First-principles data

At the revPBE level, Fe₃Co [Pm3̄m, #221] shows a calculated band-gap energy of 0.00 eV.
At the GW (G0W0 from PBE) level, T2-MgAl₂C₂ shows a calculated band-gap energy of 2.34 eV.